| formula | case | functional | remark | log10 of the net turnover frequency in s⁻¹ at 150 °C, neglecting competing reactions | log10 of the net turnover frequency in s⁻¹ at 250 °C, neglecting competing reactions | log10 of the net turnover frequency in s⁻¹ at 350 °C, neglecting competing reactions | log10 of the net turnover frequency in s⁻¹ at 450 °C, neglecting competing reactions |
|---|---|---|---|---|---|---|---|
| SiOCH, modeled as methylated amorphous SiO2 with 2.8 Si-CH3 and 1.4 OH per nm² | reaction O-H* + Co(iPr-amd)2 → O-Co(iPr-amd)* + HiPr-amd (Co(iPr-amd)2 = bis(N,N'-diisopropylacetamidinato)cobalt), 1.45 nm² cell, gas at 10 Pa | transition-state theory on ωB97M-V//r2SCAN+rVV10 | r2SCAN+rVV10 missed its lab check on sticking probabilities; one patch of a glass that a learned potential made; the slab may have a lower form | 4.1 | 4.0 | 3.3 | 2.3 |